Computed values

CrO₄Zr in P2/c, temp. 300 K by r2SCAN+U -> median phonon mean free path for heat conduction 30 nm, κ-weighted median phonon speed 4.0 km s⁻¹, median relaxation time τ of the heat carriers 6.1 ps
MgMnVS4 in Imm2, at 300 K by r2SCAN meta-GGA -> median phonon mean free path for heat conduction 56 nm, κ-weighted median phonon speed 3.2 km s⁻¹, median relaxation time τ of the heat carriers 15 ps
Sr2FeF7 in P21/c, at 300 K by r2SCAN+U -> median phonon mean free path for heat conduction 16 nm, κ-weighted median phonon speed 2.7 km s⁻¹, median relaxation time τ of the heat carriers 4.2 ps
CsNaTe in P4/nmm, at 300 K by r2SCAN+rVV10 -> median phonon mean free path for heat conduction 18 nm, κ-weighted median phonon speed 1.3 km s⁻¹, median relaxation time τ of the heat carriers 12 ps